Computed values

transition-state theory on r2SCAN+rVV10 (no better than guessing on published processes) predicts that the initial uptake of bis(acetylacetonato)dioxomolybdenum with no inhibitor on bare cubic TaN(100), distorted versus amorphous Si3N4 with 4.3 NH2 and 4.3 NH per nm² (precursor partial pressure 10 Pa) (remark: this method missed its lab check on sticking probabilities; first steps on ideal surfaces, not a film's selectivity; one patch of a glass that a learned potential made; the slab has a lower form; this approach missed its lab check on selectivity; uptake on Si3N4 may be too low; uptake on TaN(100) may be too high) has a log₁₀ of the uptake-rate ratio of TaN(100) to Si3N4 at 150 °C of 1.2, a log₁₀ of the uptake-rate ratio of TaN(100) to Si3N4 at 250 °C of 2.2 and a log₁₀ of the uptake-rate ratio of TaN(100) to Si3N4 at 350 °C of 3.0.